{"formula": "Ca2ZnSi", "sg": "P2_1/m, no. 11", "xc": "r2SCAN meta-GGA", "mean Bader basin volume (Ca) [Å³]": 15.7, "mean Bader basin volume (Zn) [Å³]": 30.0, "mean Bader basin volume (Si) [Å³]": 37.4}
{"formula": "VBr3", "sg": "P-1, no. 2", "xc": "r2SCAN+U+rVV10 shifted to the HSE06 gap", "calculated onset above band gap [eV]": 0.22, "onset of direct absorption at 10 per μm [eV]": 2.88, "direct absorption at 589 nm [per μm]": 0.00, "efficiency of an ideal solar cell 0.5 μm thick by direct absorption [%]": 12.4}